With r²SCAN+rVV10, we obtain for the ligand transfer F* + CH3COOH → CH3COO* + HF, which hands CH3COO to a top Si atom (originally bonded to 3 O and 1 F) on α-cristobalite SiO2(101) with 4.9 × 10¹⁴ F atoms per cm² (periodic surface cell, 1.63 nm² in area) an O-Si separation at the saddle point (bond formed in the reaction) of 1.69 Å, a H-F separation at the saddle point (bond formed in the reaction) of 1.04 Å, a r(H-O) at the TS, bond broken of 1.31 Å, a r(F-Si) at the TS, bond broken of 2.17 Å and an ω_imag at the TS, lower bound on its absolute value of 132 cm^-1.